- YAuGa (P6_3/mmc): r2SCAN meta-GGA formation energy from the elements -0.90 eV atom⁻¹
- B1 SrSe: HSE03 calculated E_g 2.81 eV [expt.: band gap = 3.81 eV (NaCl type, single crystal, 2 K, indirect, X conduction band to Γ valence band)]
- LaGe2 (P6/mmm): DFT (PBEsol) min. optical phonon freq. at Γ (imag. as negative) 26.10 1/cm
- TiTaMoAl (P4mm): DFT (PBEsol) formation energy from the elements -0.28 eV atom⁻¹